Task: estimate the r²SCAN result for rhombohedral LuYO3 (R-3).
Answer: density 7.32 g/cm³, energy above competing phases 47 meV/atom and cohesive energy 7.18 eV/atom